DFT results

At the r²SCAN level, an a-AlSmO<sub>3</sub>/4H-SiC gate stack (remark: a learned potential made the glass) shows a mass density of the insulator of 5.323 g/cm³ and an electronic contribution to the insulator's dielectric constant of 3.332.
At the r²SCAN level, an a-Ga<sub>0.8</sub>La<sub>0.2</sub>O<sub>1.5</sub>/GaN gate stack (remark: a learned potential made the glass) shows a mass density of the insulator of 5.166 g/cm³ and an electronic contribution to the insulator's dielectric constant of 3.494.
According to r²SCAN, amorphous Hf0.7Sn0.3O1.71N0.19 on 4H-SiC (remark: a learned potential made the glass) has a mass density of the insulator of 7.992 g/cm³ and an electronic contribution to the insulator's dielectric constant of 4.220.
According to r²SCAN, amorphous Tm1O1.09N0.27 on Si (remark: a learned potential made the glass; this method failed its lab check) has a mass density of the insulator of 9.029 g/cm³ and an electronic contribution to the insulator's dielectric constant of 4.261.
At the r²SCAN level, amorphous Hf2Y2O7 on Si (remark: a learned potential made the glass; this method failed its lab check) shows a mass density of the insulator of 7.044 g/cm³ and an electronic contribution to the insulator's dielectric constant of 3.930.
According to r²SCAN, an a-Ti<sub>0.5</sub>Zr<sub>0.5</sub>O<sub>1.71</sub>N<sub>0.19</sub>/4H-SiC gate stack (remark: a learned potential made the glass) has a mass density of the insulator of 4.421 g/cm³ and an electronic contribution to the insulator's dielectric constant of 5.001.
At the r²SCAN level, an a-B<sub>2</sub>O<sub>3</sub>/InGaAs<sub>2</sub> gate stack (remark: a learned potential made the glass; this method failed its lab check) shows a mass density of the insulator of 1.553 g/cm³ and an electronic contribution to the insulator's dielectric constant of 1.930.
At the r²SCAN level, amorphous Si0.6Sc0.4O1.8 on Si (remark: a learned potential made the glass; this method failed its lab check) shows a mass density of the insulator of 2.682 g/cm³ and an electronic contribution to the insulator's dielectric constant of 2.716.
According to r²SCAN, amorphous Pr0.7Zr0.3O1N0.43 on GaN (remark: a learned potential made the glass) has a mass density of the insulator of 5.902 g/cm³ and an electronic contribution to the insulator's dielectric constant of 5.019.
At the r²SCAN level, an a-Ga<sub>0.6</sub>Ge<sub>0.4</sub>O<sub>1.24</sub>N<sub>0.31</sub>/GaN gate stack (remark: a learned potential made the glass) shows a mass density of the insulator of 4.561 g/cm³ and an electronic contribution to the insulator's dielectric constant of 3.438.
At the r²SCAN level, amorphous Sr0.6Hf0.4O1.4 on GaN (remark: a learned potential made the glass) shows a mass density of the insulator of 6.041 g/cm³ and an electronic contribution to the insulator's dielectric constant of 3.359.